[r²SCAN+rVV10] unsupported 8-cation-layer (011) slab cleaved from ferroelectric o-Hf0.5Zr0.5O2 (Pca21), polar axis c, Hf and Zr in alternate planes, with 2 × (OH⁻ added on the positive face and H⁺ added on the negative face) per 37 Å² cell (remark: not checked against measurements): interlayer spacing between cation layers 7 and 8 (numbered from the positively polarized surface) = 1.739 Å
[r²SCAN+rVV10] free-standing (112) slab of tetragonal (P42/nmc) HfO2 with 8 cation layers, indexed on a 3.6 × 3.6 × 5.2 Å cell, with 1 H2O taken up on each face per 36 Å² cell (remark: not checked against measurements; it may have no barrier to the lower form; sensitive to the arrangement of H; only metastable): cation sublattice layer spacing L7–L8 (L1 at the face with the higher vacuum level E_vac) = 1.653 Å
[r²SCAN+rVV10] unsupported 8-cation-layer (011) slab cleaved from ferroelectric o-ZrO2 (Pca21), polar axis c, with 3 × (O added as a peroxide) on each face per 38 Å² cell (remark: not checked against measurements): interlayer spacing between cation layers 7 and 8 (numbered from the positively polarized surface) = 1.663 Å